- non-crystalline In-Ga oxide of metal composition In:Ga = 1:1, Ga atom (bonded to 5 O; 3.14 Å from the defect) at an O vacancy (charge +2; the missing O was bonded to 3 In and 1 Ga; nearest metals In at 2.4 Å, In at 2.4 Å, Ga at 2.5 Å, In at 2.6 Å and Ga at 3.1 Å): DFT-r2SCAN (remark: such values missed their lab check; a learned potential made the glass; includes a lasting rearrangement of the glass) gallium-71 quadrupolar coupling C_Q -14.4 MHz, EFG tensor asymmetry 0.87
- clean Ir(111), band of the symmetric C-H stretch of CH2 bonded to C and Ir (one mode per cell) at the reacting site after the step ZnEt* → Zn* + Et* (earlier: ZnEt2 dissociates at its bond to Et), in-plane cell area of 1.0 nm²: r2SCAN+rVV10 (remark: not checked against measurements; noisy force constants; the product may have lower forms) IR intensity per cell with the field normal to the surface 0.2 km/mol